r²SCAN+rVV10 predicts that initially unpassivated molybdenum (100) surface with hydrogen adsorbed to an areal density of 1.3 atoms/nm² (0.79 nm² surface cell) (remark: from a provisional projection; r2SCAN+rVV10's magnetism here may be an artefact) has a mean ICOHP of the intact Mo–Mo back bonds before modification, for surface Mo bonded to 1 H of the added atoms of -2.18 eV and a bond-averaged ICOHP for intact back bonds from surface Mo with 1 added H to neighboring Mo, after modification of -1.92 eV.